Relaxed structures from a DFT study of In on Ge's site next to a vacancy of Ge in Ge (Fd-3m)

They can include metastable forms and reference structures, such as a clean host or a free molecule. Learned potentials proposed many of the starting structures, and made any amorphous part.

A periodic cell (Ge254In, charge -2, net moment 1 μB), relaxed in r2SCAN:
255
Lattice="-11.352 11.352 11.352 11.352 -11.352 11.352 11.352 11.352 -11.352" pbc="T T T"
Ge 11.339 11.358 -8.518
Ge 7.097 7.096 -7.09
Ge 12.771 7.105 -7.105
Ge 9.926 9.933 -7.096
Ge 8.513 5.674 -5.676
Ge 14.187 5.691 -5.689
Ge 5.672 8.5 -5.656
Ge 11.349 8.519 -5.678
Ge 8.462 11.357 -5.724
Ge 9.933 7.097 -4.257
Ge 7.093 9.93 -4.26
Ge 9.902 12.766 -4.286
Ge 7.078 15.592 -4.287
Ge 4.258 7.079 -4.244
Ge 11.336 11.356 -2.854
Ge 2.837 2.828 -2.829
Ge 8.52 2.838 -2.836
Ge 14.16 2.869 -2.837
Ge 5.675 5.666 -2.827
Ge 11.349 5.675 -2.843
Ge 8.513 8.518 -2.838
Ge 14.187 8.512 -2.839
Ge 5.672 11.357 -2.847
Ge 2.845 14.186 -2.846
Ge 15.638 4.256 -1.45
Ge 1.413 1.416 -1.413
Ge 7.107 1.413 -1.414
Ge 18.434 1.451 -1.432
Ge 4.257 4.248 -1.409
Ge 9.924 4.264 -1.417
Ge 1.418 7.095 -1.418
Ge 7.088 7.101 -1.418
Ge 12.774 7.085 -1.418
Ge 4.254 9.938 -1.424
Ge 9.933 9.933 -1.419
Ge 1.422 12.771 -1.423
Ge 7.095 12.775 -1.426
Ge 4.262 15.611 -1.425
Ge 1.418 18.448 -1.419
Ge 12.959 1.42 -1.256
Ge 8.539 0.008 0.008
Ge 16.838 2.674 -0.001
Ge 5.681 2.832 0.003
Ge 11.364 2.85 -0.031
Ge 14.189 5.648 -0.015
Ge 2.833 5.673 0.004
Ge 8.507 5.685 -0.002
Ge 5.668 8.519 0
Ge 11.354 8.512 -0.004
Ge 2.834 11.35 0.001
Ge 8.512 11.355 -0.003
Ge 0.004 14.184 0.001
Ge 5.684 14.198 -0.002
Ge 2.841 17.027 -0.003
In 14.899 0.71 0.71
Ge 1.413 -1.414 1.417
Ge 7.107 -1.415 1.413
Ge 12.96 -1.255 1.42
Ge 4.257 1.421 1.422
Ge 9.971 1.422 1.422
Ge 21.259 1.411 1.411
Ge 12.754 4.248 1.425
Ge 18.34 4.154 1.357
Ge 1.41 4.257 1.423
Ge 7.1 4.254 1.422
Ge 4.253 7.095 1.422
Ge 9.926 7.1 1.418
Ge 15.6 7.073 1.41
Ge 1.41 9.925 1.421
Ge 7.09 9.938 1.418
Ge -1.419 12.767 1.423
Ge 4.26 12.773 1.418
Ge 1.425 15.603 1.419
Ge -1.413 18.438 1.421
Ge 18.434 -1.432 1.451
Ge 16.838 -0.001 2.675
Ge 14.178 2.684 2.685
Ge 2.837 -2.83 2.829
Ge 8.52 -2.837 2.838
Ge 5.681 0.002 2.833
Ge 2.834 2.845 2.846
Ge 8.528 2.831 2.832
Ge 19.807 2.815 2.815
Ge 17.01 5.627 2.815
Ge -0.017 5.67 2.845
Ge 5.675 5.674 2.838
Ge 11.348 5.684 2.835
Ge -2.842 8.5 2.846
Ge 2.832 8.512 2.845
Ge 8.509 8.519 2.838
Ge -0.001 11.347 2.845
Ge 5.672 11.352 2.843
Ge -2.84 14.189 2.838
Ge 2.84 14.185 2.843
Ge 0.006 17.022 2.837
Ge -2.83 19.858 2.836
Ge 14.16 -2.837 2.87
Ge 11.364 -0.032 2.851
Ge 4.257 -1.41 4.249
Ge 12.754 1.424 4.248
Ge 18.34 1.357 4.154
Ge -1.456 4.237 4.238
Ge 15.56 4.159 4.16
Ge 15.637 -1.451 4.256
Ge 9.923 -1.417 4.265
Ge 1.41 1.423 4.257
Ge 7.1 1.422 4.255
Ge 4.252 4.272 4.272
Ge 9.937 4.256 4.256
Ge 1.408 7.098 4.269
Ge 7.091 7.095 4.258
Ge 12.772 7.09 4.254
Ge -1.416 9.925 4.271
Ge 4.249 9.937 4.265
Ge 9.937 9.933 4.252
Ge -4.242 12.767 4.273
Ge 1.421 12.765 4.266
Ge 7.092 12.775 4.259
Ge -1.419 15.604 4.257
Ge 4.259 15.61 4.259
Ge 14.189 -0.015 5.649
Ge 17.01 2.815 5.628
Ge 14.194 5.629 5.63
Ge 8.513 -5.676 5.674
Ge 14.187 -5.689 5.692
Ge 5.675 -2.827 5.666
Ge 11.349 -2.843 5.676
Ge 2.833 0.004 5.673
Ge 8.506 -0.002 5.685
Ge -0.017 2.845 5.67
Ge 5.675 2.838 5.675
Ge 11.348 2.835 5.684
Ge -2.842 5.673 5.673
Ge 2.838 5.704 5.704
Ge 8.514 5.675 5.675
Ge -5.666 8.502 5.673
Ge 0.016 8.531 5.707
Ge 5.674 8.517 5.681
Ge 11.355 8.513 5.676
Ge -2.809 11.356 5.705
Ge 2.846 11.361 5.698
Ge 8.519 11.353 5.671
Ge -5.676 14.189 5.676
Ge 0 14.192 5.679
Ge 5.672 14.189 5.685
Ge 7.097 -7.09 7.096
Ge 12.771 -7.106 7.105
Ge 9.933 -4.257 7.097
Ge 4.259 -4.244 7.08
Ge 1.418 -1.418 7.095
Ge 7.088 -1.418 7.101
Ge 12.774 -1.418 7.086
Ge 4.253 1.422 7.096
Ge 9.926 1.418 7.101
Ge 15.6 1.409 7.073
Ge 1.408 4.269 7.098
Ge 7.091 4.258 7.096
Ge 12.772 4.254 7.09
Ge -1.417 7.098 7.098
Ge 4.251 7.142 7.142
Ge 9.932 7.096 7.096
Ge 15.608 7.067 7.067
Ge -4.241 9.926 7.101
Ge 7.097 9.936 7.087
Ge 1.436 9.956 7.143
Ge -7.092 12.767 7.098
Ge -1.368 12.765 7.144
Ge 4.257 12.786 7.123
Ge -4.255 15.603 7.098
Ge 1.421 15.623 7.075
Ge 5.672 -5.656 8.5
Ge 11.349 -5.679 8.52
Ge 8.513 -2.838 8.519
Ge 14.187 -2.839 8.513
Ge 5.668 0 8.52
Ge 11.354 -0.004 8.512
Ge -2.842 2.846 8.501
Ge 2.832 2.845 8.512
Ge 8.509 2.837 8.519
Ge -5.666 5.673 8.502
Ge 0.016 5.707 8.531
Ge 5.674 5.681 8.517
Ge 11.355 5.675 8.513
Ge -2.802 8.533 8.534
Ge 8.508 8.515 8.515
Ge 14.193 8.499 8.499
Ge -5.668 11.348 8.514
Ge 5.692 11.346 8.523
Ge 11.346 11.349 8.516
Ge 2.885 8.611 8.612
Ge 0.105 11.413 8.617
Ge 9.926 -7.096 9.933
Ge 7.093 -4.26 9.931
Ge 4.254 -1.424 9.938
Ge 9.933 -1.419 9.934
Ge 1.41 1.421 9.925
Ge 7.09 1.418 9.939
Ge -1.416 4.27 9.926
Ge 4.249 4.265 9.937
Ge 9.937 4.252 9.934
Ge -4.241 7.101 9.926
Ge 7.097 7.087 9.936
Ge -7.092 9.925 9.926
Ge 9.917 9.94 9.94
Ge 1.436 7.144 9.956
Ge -1.361 9.955 9.956
Ge 4.267 10.087 10.087
Ge -0.001 2.845 11.348
Ge -5.668 8.514 11.348
Ge 5.691 8.523 11.347
Ge 11.346 8.516 11.349
Ge -8.516 11.349 11.35
Ge 8.474 11.349 11.349
Ge 11.339 -8.518 11.358
Ge 8.462 -5.725 11.358
Ge 11.336 -2.854 11.356
Ge 5.672 -2.847 11.357
Ge 2.834 0.001 11.35
Ge 8.512 -0.004 11.356
Ge 5.672 2.842 11.352
Ge -2.809 5.705 11.357
Ge 2.846 5.698 11.362
Ge 8.519 5.671 11.353
Ge 0.105 8.617 11.414
Ge 9.902 -4.286 12.766
Ge 1.422 -1.424 12.771
Ge 7.095 -1.426 12.776
Ge -1.419 1.422 12.768
Ge 4.26 1.418 12.773
Ge -4.242 4.273 12.767
Ge 1.421 4.266 12.766
Ge 7.092 4.259 12.775
Ge -7.092 7.098 12.767
Ge -1.368 7.143 12.766
Ge 4.257 7.123 12.786
Ge 2.845 -2.846 14.186
Ge 0.004 0.001 14.185
Ge 5.684 -0.002 14.198
Ge -2.84 2.838 14.189
Ge 2.84 2.843 14.185
Ge -5.676 5.676 14.189
Ge 0 5.679 14.193
Ge 5.672 5.685 14.189
Ge 7.078 -4.288 15.592
Ge 4.262 -1.426 15.611
Ge 1.426 1.419 15.603
Ge -1.419 4.257 15.605
Ge 4.259 4.259 15.61
Ge -4.255 7.097 15.604
Ge 1.421 7.075 15.624
Ge 2.841 -0.003 17.027
Ge 0.006 2.837 17.022
Ge 1.419 -1.419 18.449
Ge -1.413 1.421 18.438
Ge -2.83 2.836 19.858
